Q: What does vdW-DF-cx give for orthorhombic Ti3SnN4Cl4 [Cmm2]?
A: The volume is 17.5 Å³ per atom.

Task: estimate the mBJ result for orthorhombic MgSO4 [Cmcm].
Answer: mean electron mass 0.57 electron masses

Task: estimate the r2SCAN result for trigonal TiO2 [P3121].
Answer: energy of formation -3.22 eV per atom
As measured, TiO2 (TiO2 type) has a formation enthalpy of -945 kJ/mol.

Task: estimate the PBE result for rhombohedral Sn3HgS4 [R-3m].
Answer: energy of formation -0.29 eV per atom

Q: What does PBE give for WNbSi4 [C2/m] (remark: doubtful: it includes the strain energy of another functional's geometry)?
A: The energy of formation is -0.40 eV per atom.

Q: What does PBE give for MgMnTe2 [P-4m2] (+1.2% uniaxial strain along [001])?
A: The mean transverse strain is -0.478 %.

Task: estimate the PBE result for hexagonal VC [P63/mmc].
Answer: lowest optical phonon at the zone centre (negative if imaginary) 322.9 cm⁻¹

Q: What does PBE give for Y10MnCd3 [P63/mmc]?
A: The volume is 28.1 Å³ per atom.

Q: What does HSE06@PBE give for orthorhombic ordered Zn0.5Cd0.5Se0.75Te0.25 [Pmm2]?
A: The theoretical smallest direct gap is 1.135 eV.

Task: estimate the PBEsol result for Mg2PtPb [P63/mmc] (at 1 GPa).
Answer: lattice constant a 4.710 Å, lattice constant c 8.384 Å, density 9.298 g/cm³, mean distance to the nearest neighbour 2.715 Å, shortest distance from Mg to its first shell of neighbours 2.714 Å and longest distance from Mg to its first shell of neighbours 3.095 Å

Task: estimate the PBE result for tetragonal Al5Co2Rh5Ti2 [P4mm].
Answer: net moment 0.03 μB per atom

Q: What does WC give for tetragonal MnHfSr2O6 [P4/mmm] (on the lattice of Sr2HfTiO6)?
A: The net moment is 0.30 μB per atom.

Task: estimate the PBEsol result for Pt2Al9 [P21/c] (+1.5% biaxial strain in the (001) plane).
Answer: density of states within about 0.4 eV of the Fermi level 0.283 states/eV per atom and mean in-plane stress, positive in tension 3.223 GPa

Q: What does rev-vdW-DF2 give for monoclinic Sn3MgO4 [Cm]?
A: The hole mass (harmonic mean over directions) is 2.163 m_e.

Task: estimate the PBE+U result for NaAsVO4 [R-3].
Answer: volume 14.7 Å³ per atom

Task: estimate the PBE result for rhombohedral ordered In0.2Ga0.8P0.6As0.4 [R3m] (+3% uniaxial strain along [0001]).
Answer: volume 23.5 Å³ per atom

Q: What does PET-OMat-S (machine-learned potential) give for trigonal GaInNSb [P3m1]?
A: The elastic constant C44 is 13.75 GPa.

Task: estimate the SevenNet-0 (machine-learned potential) result for orthorhombic NbRuO4 [Cmmm].
Answer: volume 11.6 Å³ per atom

Task: estimate the LDA result for trigonal Al5InN6 [P3m1] (-0.8% biaxial strain in the (0001) plane).
Answer: energy relative to the unstrained cell 2.181 meV/atom and mean in-plane stress, positive in tension -3.486 GPa

Q: What does MACE-MPA-0 (machine-learned potential) give for rhombohedral Co3CdMg2O6 [R3] (remark: not the ground state)?
A: The elastic constant C44 is 34.63 GPa.

Q: What does PBEsol give for NaLiTa2O4 [P-3m1] (+0.8% biaxial strain in the (0001) plane)?
A: The energy relative to the unstrained cell is 2.153 meV/atom and the mean in-plane stress, positive in tension is 4.215 GPa.

Task: estimate the PBE result for In2Al5As5Sb2 [R3m] (+1% biaxial strain in the (0001) plane) (remark: doubtful: the gap is so narrow that the bands may be inverted).
Answer: mean electron mass 0.04 electron masses

Q: What does PBEsol give for Hg2STe [R3m] (remark: doubtful)?
A: The mean distance to the nearest neighbour is 2.615 Å and the lattice constant c is 21.59 Å.

Task: estimate the r2SCAN result for rhombohedral Al2Cu3Pd3 [R-3m] (at 4 GPa).
Answer: density of states within about 0.2 eV of the Fermi level 0.332 states/eV per atom